With DFT-HSE06, we obtain for K3NaOs2O9 (P63/mmc) a calculated band gap of 0.56 eV.
Calculations on Sc$_4$SiAsS$_2$ (P2/m) with DFT-r2SCAN yield a mean Bader basin volume (Sc) of 11.0 Å³, a mean Bader basin volume (Si) of 28.8 Å³, a mean Bader basin volume (As) of 28.8 Å³ and a mean Bader basin volume (S) of 26.1 Å³.
Calculations on CaCu6Au6 (Immm) with DFT-r2SCAN yield a volume of 15.6 Å³ per atom.
As measured, PrN (Fm-3m) has a density of 7.46 g/cm³ (rock salt). With DFT-r2SCAN, we obtain for rocksalt praseodymium nitride (Fm$\bar{3}$m) a shear modulus of 97.5 GPa, a Young's modulus of 238 GPa, a Poisson ratio of 0.22, a density of 7.25 g/cm³, a hydrostatic bulk modulus of 142 GPa and a universal anisotropy index of 0.02.
Calculations on Sc$_2$Ni$_2$Al (C2/c) with DFT-r2SCAN yield an electrons per atom (filled shells, Sc 3d) of 1.8, a band centre from the Fermi level (filled shells, Sc 3d) of -2.00 eV, an electrons per atom (filled shells, Ni 3d) of 8.9, a band centre from the Fermi level (filled shells, Ni 3d) of -2.22 eV, an electrons per atom (filled shells, Al 3p) of 2.7 and a band centre from the Fermi level (filled shells, Al 3p) of -2.75 eV.
Calculations on Na$_3$Sn$_4$Cl$_{12}$ (Im$\bar{3}$) with r2SCAN+rVV10 yield a permittivity at 633 nm (ε1) of 3.7 and a permittivity at 633 nm (ε2) of 0.04.
Calculations on VMnIrGa (I$\bar{4}$m2) with DFT-r2SCAN yield a calculated band gap with spin-orbit coupling of 0.00 eV.
With DFT-r2SCAN, we obtain for La$_2$Cu$_3$Au$_2$ (C2/m) an absorption of a small sphere in water (400 to 700 nm) of 24 μm²/μm³ and an absorption of a small sphere in water (700 to 1350 nm) of 4.8 μm²/μm³.
With DFT-r2SCAN, we obtain for In$_3$S$_4$ (Fd$\bar{3}$m) an interband ε2 (0.5 eV) of 4.2, an interband ε2 (0.75 eV) of 4.8, an interband ε2 (1 eV) of 0.06, an interband ε2 (1.25 eV) of 0.00, an interband ε2 (1.5 eV) of 0.25 and an interband ε2 (2 eV) of 0.04.
With DFT-r2SCAN, we obtain for Y$_4$Ga$_2$Si$_5$ (P2/m) a states at the Fermi level per eV per atom of its element (Y 4d) of 0.38, a states at the Fermi level per eV per atom of its element (Ga 4s) of 0.007, a states at the Fermi level per eV per atom of its element (Ga 4p) of 0.11 and a states at the Fermi level per eV per atom of its element (Si 3p) of 0.14.
Calculations on Sc3In2Al (P4/mmm) with DFT-r2SCAN yield an electrons per atom (filled shells, Al 3p) of 2.5 and a band centre from the Fermi level (filled shells, Al 3p) of -2.44 eV.
Calculations on Hf$_4$Nb$_2$In$_3$C$_3$ (C2/c) with DFT-r2SCAN yield an electrons per atom (filled shells, In 5p) of 2.2, a band centre from the Fermi level (filled shells, In 5p) of -2.91 eV, an electrons per atom (filled shells, C 2p) of 3.2 and a band centre from the Fermi level (filled shells, C 2p) of -4.10 eV.